DFT results

crystal & space group & functional & remark & formation energy from the elements [eV atom⁻¹] \\
\hline
Y$_{2}$RuNi & P4/mmm, #123 & LDA & doubtful: it includes the strain energy of another functional's geometry & -0.4 \\